Calculated properties

HSE06-D3(BJ)//r²SCAN+rVV10 run on H-Si(111) surface with each top Si atom singly terminated, etch step I2(g) → I (on a further Si) + I (on a further Si), with the surface's Si-Si parted, and Si-H formed (the first reaction of I2 near the Si-Si back bond of (*Si)3SiI), 1.15 nm² cell (remark: its k-points omit Γ, so the gap may be too wide) finished: computed band gap of the thin slab before the reaction step, including surface states = 1.85 eV, highest occupied level of the slab relative to the vacuum level before reaction = -5.48 eV, lowest unoccupied level of the slab relative to the vacuum level before reaction = -3.63 eV, computed electronic gap of the thin slab model with surface-bound products, counting surface states = 1.57 eV
HSE06-D3(BJ)//r²SCAN+rVV10 run on hydroxylated Al2O3(0001) of the α phase, with 15.3 bridging OH groups per nm², reaction O-AlMe(OiPr)* + O → O-Al(OiPr)(CH2)* + OH (hydrogen abstraction by a radical; following O-H* + AlMe2(OiPr) → O-AlMe(OiPr)* + CH4; the grafted Al is bonded to one O and one OH of the surface), 1.37 nm² cell finished: computed thin-slab band gap including surface states before the reaction = 5.50 eV, highest occupied level of the slab relative to the vacuum level before the reaction = -6.43 eV, slab LUMO energy relative to vacuum before the reaction step = -0.92 eV, computed thin-slab band gap with surface states for the product surface after any gaseous product has desorbed = 3.77 eV, E_HOMO (slab, vs. vacuum, after reaction, any gas product removed) = -5.64 eV, lowest unoccupied orbital energy of the slab on the vacuum scale after the step, once any gaseous product has left = -1.87 eV
r²SCAN+rVV10 run on bare monoclinic ZrO2(001), etch step Cl2(g) → Cl (on 1 O and 2 Zr) + Cl (on 1 Zr) (Cl2 breaking its Cl-Cl bond), 1.07 nm² cell (remark: the surface is metastable, as it has a lower form) finished: computed band gap of the thin slab before the reaction step, including surface states = 3.98 eV
HSE06-D3(BJ)//r²SCAN+rVV10 run on a-Si2N2O slab carrying 1.7 NH2, 3.4 OH and 3.4 NH per nm² of surface, etch step (*N)(*O)2Si(NH2) + HF(g) + H2O(g) → (*N)(*O)SiF(NH2) + *OH + H2O(g) (HF breaking the Si-O back bond, with H2O as the proton's relay), at the Si that starts bonded to O at 1.63, O at 1.64, N at 1.71 and N at 1.72 Å, whose 1.63 Å bond breaks, 1.18 nm² cell (remark: one patch of a glass that a learned potential made; one site of one small amorphous model; the surface is metastable, as it has a lower form) finished: computed band gap of the thin slab before the reaction step, including surface states = 5.19 eV, highest occupied level of the slab relative to the vacuum level before reaction = -6.25 eV, lowest unoccupied level of the slab relative to the vacuum level before reaction = -1.06 eV
HSE06-D3(BJ)//r²SCAN+rVV10 run on α-cristobalite SiO2(101) with 4.9 single silanols per nm², reaction Mg-O-H* + ZnEt2 → Mg-O-ZnEt* + C2H6 (next cycle's ligand exchange; following O-H* + MgCp2 → O-Mg(C5H5)* + CpH and then O-Mg(C5H5)* + H2O → O-Mg(OH)* + CpH; the grafted Mg is bonded to two O and one OH of the surface), 1.63 nm² cell (remark: the starting surface has a lower form) finished: computed thin-slab band gap including surface states before the reaction = 6.67 eV, highest occupied level of the slab relative to the vacuum level before the reaction = -8.13 eV, slab LUMO energy relative to vacuum before the reaction step = -1.46 eV
HSE06-D3(BJ)//r²SCAN+rVV10 run on otherwise clean AlN(11-20), reaction NH3(g) + Cl* → NH2* + HCl(g) (exchange with a surface group; the molecule's H atom bonds to the surface group's Cl atom, and the rest of the molecule stays on the surface) at a surface Al atom, a neighbouring N bears H, 1.07 nm² cell (remark: its k-points omit Γ, so the gap may be too wide) finished: computed thin-slab band gap including surface states before the reaction = 4.35 eV, highest occupied level of the slab relative to the vacuum level before the reaction = -6.75 eV, slab LUMO energy relative to vacuum before the reaction step = -2.40 eV, computed thin-slab band gap with surface states for the product surface after any gaseous product has desorbed = 4.21 eV, E_HOMO (slab, vs. vacuum, after reaction, any gas product removed) = -6.02 eV, lowest unoccupied orbital energy of the slab on the vacuum scale after the step, once any gaseous product has left = -1.81 eV
HSE06-D3(BJ)//r²SCAN+rVV10 run on Si0.5Ge0.5(100)-2×1 with one H saturating the dangling bond of each dimer atom, etch step (*Ge)2(*SiH)Ge• + CF4(g) → (*Ge)2(*SiH)GeF + CF3(g) (the dangling bond taking F from CF4), 1.22 nm² cell (remark: its k-points omit Γ, so the gap may be too wide; one random arrangement of the alloy) finished: computed band gap of the thin slab before the reaction step, including surface states = 1.24 eV, highest occupied level of the slab relative to the vacuum level before reaction = -5.15 eV, lowest unoccupied level of the slab relative to the vacuum level before reaction = -3.92 eV, computed electronic band gap of the thin slab in the transition structure, with surface states included = 1.16 eV, computed E_LUMO − E_HOMO of the reacted thin slab (surface states counted, any gas product removed) = 2.04 eV, highest occupied eigenvalue of the reacted slab, referenced to the vacuum level, with no gas-phase products present = -5.60 eV
HSE06-D3(BJ)//r²SCAN+rVV10 run on adsorbate-free AlAs(110), reaction Te (adatom) + As (top layer) → Te (top layer) + As (adatom) (incorporation of an adatom), 1.36 nm² cell (remark: its k-points omit Γ, so the gap may be too wide) finished: computed gap of the thin slab with its surface states (with Te as an adatom) = 2.06 eV, highest occupied level of the slab (with Te as an adatom, relative to vacuum) = -5.84 eV, lowest unoccupied level of the slab (with Te as an adatom, relative to vacuum) = -3.78 eV, computed gap of the thin slab with its surface states (with Te in the top layer, and the As atom that it displaced as an adatom nearby) = 1.86 eV, highest occupied level of the slab (with Te in the top layer, and the As atom that it displaced as an adatom nearby, relative to vacuum) = -5.66 eV, lowest unoccupied level of the slab (with Te in the top layer, and the As atom that it displaced as an adatom nearby, relative to vacuum) = -3.80 eV